Calculations on the initial uptake of HfI4 after the inhibitor butanal (100 Pa; a full layer wherever it stays) on bare Ru(0001) versus amorphous HfO2 with 6.7 OH per nm² (precursor at 10 Pa) with transition-state theory on r²SCAN+rVV10 (no better than guessing on published processes) (remark: this method missed its lab check on sticking probabilities; first steps on ideal surfaces, not a film's selectivity; one patch of a glass that a learned potential made; the limits are for a further step that takes 1 s or no time; this approach missed its lab check on selectivity; uptake on HfO2 is rough; uptake on Ru(0001) is rough) yield a lower bound on the base-10 logarithm of the uptake rate on Ru(0001) relative to HfO2 at 350 °C of -4.4 and a log10(uptake rate on Ru(0001) / uptake rate on HfO2) at 350 °C, upper limit of -3.2.